DFT results

Mg2AuAg (space group P4/mmm) was studied in r2SCAN (remark: doubtful), where its Drude plasma energy (in the basal plane) equals 8.349 eV. Cu1 Sr2 (space group Fm-3m) was studied in TM, where its volume equals 35.5 Å³/atom.